When N on O's site next to Si on In's site in bixbyite In2O3 (space group Ia-3) (charge +1, spin 1/2, on the In site with 6 O at a mean 2.19 Å, about C1 symmetry, nucleus: In with 1 N at 2.08 Å and 5 O at 2.16 to 2.48 Å, 2.08 Å from the atom with the most spin) is calculated with PBEsol on HSE06 geometries (remark: this charge is never the stable one), the quadrupole coupling eQVzz/h of ¹¹⁵In is -270 MHz and the net spin on the atom (in its Voronoi cell) is -0.008 electrons. When a defect pair of the H interstitial and a native O interstitial in indium gallium zinc oxide (InGaZnO$_4$) (space group P2/m, monoclinic) (Ga and Zn ordered in rows, charge 0, spin 1/2, about C1 symmetry, nucleus: In with 6 O at 2.16 to 2.24 Å, 5.07 Å from the atom with the most spin) is calculated with PBEsol on HSE06 geometries (remark: this charge is never the stable one), the quadrupole coupling eQVzz/h of ¹¹⁵In is 192 MHz and the net spin on the atom (in its Voronoi cell) is 0.000 electrons.